We ran r2SCAN meta-GGA on AgMoO2(AsO4) (P2_12_12_1) and found that its crystal density is 5.05 g/cm3, its formation energy with respect to competing phases is 0 meV atom⁻¹ and its cohesive energy is 4.62 eV per atom.